Calculated properties

We ran transition-state theory on r2SCAN+rVV10 on Mo(CO)6 adsorbed on a full inhibitor layer of octylphosphonic acid (bound by OctPO3H2 → PC8H18O3* + ½ H2; 5.0 per nm²) on clean (100) surface of TiN (1.78 nm² cell) (remark: not checked against measurements; with estimated vibrations) and found that its Ea(molecular desorption, 250 °C) in the Arrhenius rate law is 0.44 eV, its log10(A_des / s⁻¹) for molecular desorption at 250 °C is 16.4, its log10 of the molecular desorption rate constant in s⁻¹ at 150 °C is 11.2, its log10 of the molecular desorption rate constant in s⁻¹ at 250 °C is 12.2 and its log10 of the molecular desorption rate constant in s⁻¹ at 350 °C is 12.9.
We ran transition-state theory on r2SCAN+rVV10 on the reaction HfCp(NMe2)3 → HfCp(NMe2)3* (between the inhibitors; HfCp(NMe2)3 = (cyclopentadienyl)tris(dimethylamido)hafnium) at a full inhibitor layer of 1,3-dimethylimidazol-2-ylidene (bound by IMe + H* → C5H9N2*; 0.8 per nm²) on amorphous HfO2 with 6.7 OH per nm² (1.19 nm² cell, gas at 10 Pa) (remark: not checked against measurements; from a constrained structure, not a true saddle; one patch of a glass that a learned potential made; the product can fall back, so it assumes a further step that takes 1 s; the top may be a constrained point on the way into the layer; with estimated vibrations) and found that its log10 of the net rate per site in s⁻¹ at 150 °C, ignoring competing reactions is 3.1, its log10 of the net rate per site in s⁻¹ at 250 °C, ignoring competing reactions is -1.1 and its log10 of the net rate per site in s⁻¹ at 350 °C, ignoring competing reactions is -4.0.
We ran transition-state theory on rev-vdW-DF2//r2SCAN+rVV10 on the reaction C6H6N* + H2 → aniline + H* at a full inhibitor layer of aniline (bound by aniline → C6H6N* + H*; 1.4 per nm²) on dehydrated amorphous SiO₂ with 1.4 free OH groups per nm² and strained, exposed Si atoms (1.45 nm² cell, gas at 10 Pa) (remark: r2SCAN+rVV10 missed its lab check on layers' densities and losses; a higher saddle may lie on the way; a lower path may exist; one patch of a glass that a learned potential made; the slab has a lower form) and found that its Arrhenius activation energy of the reaction from the adsorbed state at 250 °C is 2.29 eV, its log10 of the rate constant from the adsorbed state in s⁻¹ at 250 °C is -11.2, its log10(k_rev/s⁻¹) at 250 °C is -3.7 and its log10 of the probability of reaction per gas-surface collision at 250 °C is -24.5.
We ran transition-state theory on rev-vdW-DF2//r2SCAN+rVV10 on H2 adsorbed on monoclinic ZrO₂(1̄11) terminated by 4.5 bridging OH per nm² and carrying the product of the step O-H* + MoOF₄ → O-MoOF₃* + HF (1.33 nm² cell, gas at 10 Pa) (remark: not checked against measurements; includes a rearrangement of the surface) and found that its log10 θ_mol,eq (fractional, non-reactive) at 250 °C is -9.5.
We ran transition-state theory on rev-vdW-DF2//r2SCAN+rVV10 on MoCl5 adsorbed on a full inhibitor layer of (dimethylamino)trimethylsilane (bound by SiMe3(NMe2) → SiC5H14N* + ½ H2; 2.2 per nm²) on clean Ru(101̄0) (0.92 nm² cell, gas at 10 Pa) (remark: not checked against measurements; its electronic state is in doubt; r2SCAN+rVV10's magnetism here may be an artefact; with estimated vibrations) and found that its log10 θ_mol,eq (fractional, non-reactive) at 400 °C is 0.0.
When the reaction Hf(NMe2)4 → C8H23HfN4* + H* (by C-H scission; Hf(NMe2)4 = tetrakis(dimethylamido)hafnium) at a full inhibitor layer of pentanenitrile (bound by BuCN → C5H8N* + ½ H2; 2.7 per nm²) on clean W(110) (1.48 nm² cell, gas at 10 Pa) is calculated with transition-state theory on rev-vdW-DF2//r2SCAN+rVV10 (remark: not checked against measurements; with estimated vibrations), the Arrhenius activation energy of the reaction from the adsorbed state at 250 °C is 0.92 eV, the log10 of the rate constant from the adsorbed state in s⁻¹ at 250 °C is -0.4 and the log10 of the probability of reaction per gas-surface collision at 250 °C is -13.1.
We ran r2SCAN+rVV10 on the reaction Ru(chd)(CO)3 → Ru(CO)3* + chd* (Ru(chd)(CO)3 = tricarbonyl(1,3-cyclohexadiene)ruthenium) on disordered RuO₂ layer on Ru(0001), with 3.8 OH per nm² (a model of ruthenium's native oxide) (1.57 nm² cell) (remark: not checked against measurements; one patch of a glass that a learned potential made) and found that its reaction energy from the separated reactants to the adsorbed products is -0.98 eV.
We ran transition-state theory on HSE06-D3(BJ)//r2SCAN+rVV10 (no better than guessing on published processes) on the initial uptake of tricarbonyl(trimethylenemethane)ruthenium with no inhibitor on 2×1 reconstruction of Si(100) saturated with one Cl per dimer atom, compared against amorphous SiO₂ carrying 4.1 OH per nm² (precursor at 10 Pa) (remark: r2SCAN+rVV10 missed its lab check on sticking probabilities; first steps on ideal surfaces, not a film's selectivity; one patch of a glass that a learned potential made; the reference surface relaxed to a lower form; the slab has a lower form; this approach missed its lab check on selectivity) and found that its log₁₀[r_uptake(Cl-terminated Si)/r_uptake(SiO₂)] at 150 °C is -15.3.
When the reaction C6H15OSi* + H2 → C6H16OSi + H* at a full inhibitor layer of butyl(dimethylamino)dimethylsilane (bound by SiMe2(nBu)(NMe2) + H* → SiC6H15* + C2H7N; 2.7 per nm²) on amorphous Al₂O₃ with 7.2 OH per 100 Å² of surface (1.11 nm² cell, gas at 10 Pa) is calculated with transition-state theory on HSE06-D3(BJ)//r2SCAN+rVV10 (remark: r2SCAN+rVV10 missed its lab check on layers' densities and losses; one patch of a glass that a learned potential made; the slab has a lower form), the log10 of the net rate per site in s⁻¹ at 150 °C, ignoring competing reactions is -19.2, the log10 of the net rate per site in s⁻¹ at 250 °C, ignoring competing reactions is -15.1, the log10 of the net rate per site in s⁻¹ at 350 °C, ignoring competing reactions is -12.3 and the log10 of the net rate per site in s⁻¹ at 450 °C, ignoring competing reactions is -10.2.
We ran transition-state theory on r2SCAN+rVV10 on tricarbonyl(trimethylenemethane)ruthenium adsorbed on a full inhibitor layer of (dimethylamino)trimethylsilane (bound by SiMe3(NMe2) → SiC5H14N* + ½ H2; 2.0 per nm²), less one molecule per cell, on clean Cu(100) (1.01 nm² cell, gas at 10 Pa) (remark: not checked against measurements; with estimated vibrations) and found that its log10 θ_mol,eq (fractional, non-reactive) at 250 °C is 0.0.
We ran transition-state theory on optB88-vdW//r2SCAN+rVV10 on RuO4 adsorbed on Si₀.₅Ge₀.₅(100)(2×1) at 1 ML H coverage (one H on each dimer atom) (1.22 nm² cell, gas at 10 Pa) (remark: not checked against measurements; a lower, reacted state exists; one random arrangement of the alloy) and found that its log10 θ_mol,eq (fractional, non-reactive) at 250 °C is -6.9.
When the reaction N-H* + Cu(hfac)2 → N-Cu(hfac)* + Hhfac (Cu(hfac)2 = bis(hexafluoroacetylacetonato)copper) on amorphous Si₃N₄ with 4.3×10¹⁴ cm⁻² NH₂ and 4.3×10¹⁴ cm⁻² NH (2.33 nm² cell) is calculated with r2SCAN+rVV10 (remark: an unconfirmed saddle; one patch of a glass that a learned potential made; the saddle may be that of another motion; the slab has a lower form), the dTS(H–O) of the bond formed in the reaction is 1.03 Å, the dTS(Cu–N) of the bond formed in the reaction is 1.82 Å, the N–H separation at the saddle point for the bond that breaks is 1.67 Å, the Cu-O interatomic distance at the TS geometry (shorter of two bonds broken in the reaction) is 2.52 Å, the longer of the two scissile Cu–O bond lengths in the TS geometry is 3.11 Å and the lower bound on the imaginary frequency of the transition state is 57 cm-1.